Formula & Space group & Theory & Result \\
\hline
TlCoW$_2$O$_8$ & P1, no. 1 & PBE+U & a-axis length 5.768 Å; unit cell dimension b 5.779 Å; length of lattice vector c 7.605 Å \\
TiWCO & R3m & PBEsol & mass density 10.40 g/cc; avg. NN distance r$_{NN}$ 2.084 Å; a-axis length 2.988 Å; length of lattice vector c 16.09 Å; avg. NN distance at the O site (6 neighbors) 2.319 Å \\